Task: estimate the GGA-PBEsol result for the point defect Ge_Si (site 2 of 3) in Si5C [#119] (substituted fraction x = 1/45).
Answer: a 3.570 Å, length of lattice vector c 15.41 Å, doped-site bond distance d_avg, averaged over the 4 nearest neighbours 2.316 Å and relative change in volume per atom 0.222 %

Q: What does GGA-PBEsol give for LuYPCl [#160]?
A: The a is 3.917 Å, the length of lattice vector c is 19.12 Å, the mass per unit volume is 6.478 g/cm^3, the average nearest-neighbor distance ⟨dNN⟩ is 2.693 Å and the shortest nearest-neighbor distance is 2.612 Å.

Task: estimate the GGA-PBEsol result for LuSbO3 [#148].
Answer: a 5.910 Å, length of lattice vector c 14.33 Å, mass per unit volume 7.925 g/cm^3, average nearest-neighbor distance ⟨dNN⟩ 2.090 Å and Sb–neighbour distance averaged over the 3 closest atoms 2.070 Å

Task: estimate the GGA-PBE result for Al substituting for Cd (next to 4 S) in HgCd2S2Se [P3m1] (1 in 8).
Answer: a 4.265 Å, length of lattice vector c 10.45 Å, doped-site bond distance d_avg, averaged over the 4 nearest neighbours 2.336 Å and relative change in volume per atom -0.729 %

Task: estimate the GGA-PBEsol result for YLiSi [#189].
Answer: a 6.938 Å, length of lattice vector c 4.206 Å, mass per unit volume 3.521 g/cm^3, average nearest-neighbor distance ⟨dNN⟩ 2.767 Å and shortest nearest-neighbor distance 2.649 Å
When it is measured, a = 7.023, c = 4.212 Å (Fe2P type).

Q: What does r²SCAN give for CsCl-type AgLi [Pm-3m]?
A: The a is 3.127 Å, the mass per unit volume is 6.234 g/cm^3, the average nearest-neighbor distance ⟨dNN⟩ is 2.708 Å and the Li–neighbour distance averaged over the 8 closest atoms is 2.708 Å.
As measured, it has a = 3.17 Å (β, cP2) and a density of 5.99 g/cm³ (CsCl type).

Task: estimate the r2SCAN+rVV10 result for the point defect Sb_Se (site 3 of 6) in WMoTeSe3 [#1] (substituted fraction x = 1/12).
Answer: a 3.378 Å, unit-cell parameter b 5.796 Å, length of lattice vector c 13.99 Å, doped-site bond distance d_avg, averaged over the 3 nearest neighbours 2.750 Å and relative change in volume per atom 0.842 %

Task: estimate the r²SCAN result for Na3BiSe4 [#217].
Answer: a 7.522 Å

Q: What does PBE+D3(BJ) give for the point defect Ta_Zr in ZrCl3 [#193] (substituted fraction x = 1/6)?
A: The a is 6.299 Å, the length of lattice vector c is 5.921 Å, the doped-site bond distance d_avg, averaged over the 6 nearest neighbours is 2.480 Å and the relative change in volume per atom is -1.500 %.

Q: What does PBE+D3(BJ) give for HfTe2 [P-3m1]?
A: The a is 3.879 Å, the length of lattice vector c is 6.537 Å, the mass per unit volume is 8.453 g/cm^3, the average nearest-neighbor distance ⟨dNN⟩ is 2.869 Å and the average interlayer distance d is 6.537 Å.
In experiments on it, a = 3.949, c = 6.651 Å (octahedral, metal-rich sample).

Task: estimate the GGA-PBEsol result for CoPdGeSi [#4].
Answer: a 4.694 Å, unit-cell parameter b 4.691 Å, length of lattice vector c 4.720 Å, mass per unit volume 8.502 g/cm^3, average nearest-neighbor distance ⟨dNN⟩ 2.402 Å and cell angle beta (conventional cell) 90.56 deg

Q: What does GGA-PBE give for Hg substituting for Ga (site 1 of 2) in Sc3Ga2AlN6 [P3m1] (1 in 6)?
A: The a is 3.387 Å, the length of lattice vector c is 16.05 Å, the doped-site bond distance d_avg, averaged over the 4 nearest neighbours is 2.317 Å and the relative change in volume per atom is 2.164 %.

Q: What does r²SCAN give for Sn4Si4C5Ge3 [#6]?
A: The a is 6.364 Å, the unit-cell parameter b is 3.533 Å, the length of lattice vector c is 12.09 Å, the mass per unit volume is 5.287 g/cm^3, the average nearest-neighbor distance ⟨dNN⟩ is 2.080 Å and the cell angle beta (conventional cell) is 90.00 deg.

Q: What does GGA-PBEsol give for the point defect Ce_Si in willemite-II Si3N4 (substituted fraction x = 1/24)?
A: The a is 6.520 Å, the doped-site bond distance d_avg, averaged over the 4 nearest neighbours is 2.153 Å and the relative change in volume per atom is 3.047 %.

Q: What does r²SCAN give for NaTaN2 [R-3m]?
A: The a is 3.124 Å and the length of lattice vector c is 16.88 Å.
In experiments on it, a = 3.139, c = 16.925 Å.

Q: What does GGA-PBEsol give for Ru2RhPt [P3m1]?
A: The a is 2.704 Å and the length of lattice vector c is 17.46 Å.